We ran rigid-ion Morse (force field) on TiSi$_{2}$O$_{6}$ (No. 21) ((001) biaxial strain, ε = +2%) and found that its energy relative to the unstrained cell is 4.470 meV/atom and its mean in-plane stress, positive in tension is 2.295 GPa. When Ba$_{2}$BiTaO$_{6}$ (No. 87) (+2.4% strain along the [001] axis, no transverse cell relaxation) is calculated with DFT-LDA, the energy relative to the unstrained cell is 7.651 meV/atom and the uniaxial stress, positive in tension is 6.505 GPa. When Cu$_{5}$NiSn$_{2}$ (No. 6) (ε_[001] = +1.6%, uniaxial) is calculated with PET-OMat-S (machine-learned potential), the energy relative to the unstrained cell is 1.095 meV/atom and the uniaxial stress, positive in tension is 1.474 GPa. We ran rev-vdW-DF2 on beta-SnSe (Cmcm) (+2% biaxial strain in the (010) plane, other dimensions held) and found that its energy relative to the unstrained cell is 7.776 meV/atom and its mean in-plane stress, positive in tension is 2.235 GPa. We ran GFN1-xTB (tight binding) on zinc-blende InP (F-43m) (-2% uniaxial strain along [111]) and found that its energy relative to the unstrained cell is 2.836 meV/atom and its uniaxial stress, positive in tension is -1.707 GPa. When BiSbSTe$_{2}$ (No. 6) (under biaxial strain of +2.25% in the (001) plane, other dimensions fixed) is calculated with CHGNet 0.3.0 (machine-learned potential) (remark: doubtful: it relaxed to a cell whose proportions differ from the given one's by over 8%), the energy relative to the unstrained cell is 2.873 meV/atom and the mean in-plane stress, positive in tension is 0.489 GPa. We ran r2SCANh on ZnCr2O4 (Fd-3m) (-2.4% biaxial strain in the (001) plane) (remark: not the ground state; doubtful: it includes the strain energy of another functional's geometry) and found that its energy relative to the unstrained cell is 12.41 meV/atom. When LiCo$_{2}$S$_{2}$O$_{2}$ (No. 8) ((001) biaxial strain, ε = +1.6%) is calculated with PET-OMat-S (machine-learned potential), the energy relative to the unstrained cell is 3.024 meV/atom and the mean in-plane stress, positive in tension is 2.380 GPa. We ran PET-OMat-S (machine-learned potential) on Hf$_{2}$ZrSnO$_{8}$ (No. 1) (ε_[001] = +0.8%, uniaxial) and found that its energy relative to the unstrained cell is 0.489 meV/atom and its uniaxial stress, positive in tension is 1.626 GPa. We ran r2SCAN meta-GGA on a sheet of WMoS$_{4}$ (biaxially strained in plane by +4%) and found that its energy relative to the unstrained cell is 48.55 meV/atom and its mean in-plane stress, positive in tension is 6.302 N/m. When In$_{3}$GaAl$_{2}$Sb$_{6}$ (No. 115) ((001) biaxial strain, ε = +2%) is calculated with DFT (PBEsol) (remark: doubtful), the energy relative to the unstrained cell is 5.114 meV/atom. When ScGa$_{2}$AlN$_{4}$ (No. 156) ((0001) biaxial strain, ε = +3.6%) is calculated with PET-OMat-S (machine-learned potential), the energy relative to the unstrained cell is 29.89 meV/atom and the mean in-plane stress, positive in tension is 10.20 GPa. When ScInN$_{2}$ (No. 8) (ε_[010] = -2.25%, uniaxial) is calculated with PET-MAD-S 1.6+D3(BJ) (machine-learned potential), the energy relative to the unstrained cell is 6.817 meV/atom and the uniaxial stress, positive in tension is -8.288 GPa. When Sn$_{3}$GeO$_{8}$ (No. 71) (ε_[010] = -1.5%, uniaxial) is calculated with DFT (PBE), the energy relative to the unstrained cell is 2.737 meV/atom and the uniaxial stress, positive in tension is -4.713 GPa. When W$_{3}$MoTeSe$_{7}$ (No. 6) (under biaxial strain of +3% in the (001) plane, other dimensions fixed) is calculated with GFN1-xTB (tight binding) (remark: doubtful: it relaxed to a cell whose proportions differ from the given one's by over 8%), the energy relative to the unstrained cell is 22.41 meV/atom and the mean in-plane stress, positive in tension is 5.747 GPa. When moissanite-6H (silicon carbide) (ε_[11$\bar{2}$0] = +0.5%, uniaxial) is calculated with MEAM (force field), the energy relative to the unstrained cell is 0.290 meV/atom and the uniaxial stress, positive in tension is 1.775 GPa. When HfTa2C3 (I4/mmm) (+1.6% uniaxial strain along [100]) is calculated with MACE-MPA-0 (machine-learned potential), the energy relative to the unstrained cell is 4.923 meV/atom and the uniaxial stress, positive in tension is 8.502 GPa. When Ruddlesden-Popper strontium orthotitanate ((110) biaxial strain, ε = +1%) is calculated with PW91, the energy relative to the unstrained cell is 2.186 meV/atom and the mean in-plane stress, positive in tension is 2.512 GPa. When cubic cadmium fluoride (ε_[110] = -1.5%, uniaxial) is calculated with DFT (PBEsol), the energy relative to the unstrained cell is 0.767 meV/atom and the uniaxial stress, positive in tension is -1.096 GPa. When Sn$_{3}$GeSi$_{2}$N$_{8}$ (No. 6) ((010) biaxial strain, ε = +0.8%) is calculated with DFT (PBE), the energy relative to the unstrained cell is 1.689 meV/atom and the mean in-plane stress, positive in tension is 2.574 GPa. When Mn$_{2}$ZrTiO$_{6}$ (No. 146) (under biaxial strain of +3.6% in the (0001) plane, other dimensions fixed) is calculated with rigid-ion Morse (force field) (remark: not the ground state), the energy relative to the unstrained cell is 30.00 meV/atom and the mean in-plane stress, positive in tension is 10.36 GPa. We ran MEAM (force field) on MnFeNi$_{6}$ (No. 123) ((100) biaxial strain, ε = +1.5%) and found that its energy relative to the unstrained cell is 3.669 meV/atom and its mean in-plane stress, positive in tension is 3.413 GPa. We ran DFT (PBEsol) on a sheet of RuNiCl6 (-1% biaxial strain in its plane) and found that its energy relative to the unstrained cell is 1.926 meV/atom and its mean in-plane stress, positive in tension is -0.627 N/m. When La2ReO5 (I4/m) (-0.5% uniaxial strain along [110]) is calculated with DFT (PBEsol), the energy relative to the unstrained cell is 0.207 meV/atom and the uniaxial stress, positive in tension is -0.742 GPa. When SnGeSi$_{2}$O$_{8}$ (No. 35) ((001) biaxial strain, ε = -1%) is calculated with MACE-MPA-0 (machine-learned potential), the energy relative to the unstrained cell is 2.368 meV/atom and the mean in-plane stress, positive in tension is -4.085 GPa. When Sr$_{4}$AgCuO$_{8}$ (No. 12) ((001) biaxial strain, ε = -1.5%) is calculated with MACE-MPA-0 (machine-learned potential), the energy relative to the unstrained cell is 4.002 meV/atom and the mean in-plane stress, positive in tension is -3.074 GPa. We ran PET-OMAD-S (machine-learned potential) on Mg$_{4}$ZrN$_{4}$ (No. 215) ((001) biaxial strain, ε = +1.5%) and found that its energy relative to the unstrained cell is 4.723 meV/atom and its mean in-plane stress, positive in tension is 3.764 GPa. When tetragonal thallium indium ditelluride (shear strain of +4.5% between the [100] and [001] directions) is calculated with PET-OMAD-S (machine-learned potential), the energy relative to the unstrained cell is 2.601 meV/atom and the shear stress is 0.581 GPa. When PdPt2Co3O6 (C2/m) (+2.4% biaxial strain in the (001) plane) is calculated with PET-OMat-S (machine-learned potential), the energy relative to the unstrained cell is 12.15 meV/atom and the mean in-plane stress, positive in tension is 7.357 GPa. When potassium telluride (No. 225) (under biaxial strain of +1% in the (110) plane, other dimensions fixed) is calculated with DFT (PBE), the energy relative to the unstrained cell is 0.852 meV/atom and the mean in-plane stress, positive in tension is 0.290 GPa. When Cu$_{4}$TiS$_{4}$ (No. 121) ((001) biaxial strain, ε = -1.5%) is calculated with PET-OMAD-S+D3(BJ) (machine-learned potential), the energy relative to the unstrained cell is 2.675 meV/atom and the mean in-plane stress, positive in tension is -1.800 GPa. When TiMoN$_{2}$ (No. 174) (+2% strain along the [11$\bar{2}$0] axis, no transverse cell relaxation) is calculated with DFT (PBE), the energy relative to the unstrained cell is 5.556 meV/atom and the uniaxial stress, positive in tension is 8.701 GPa.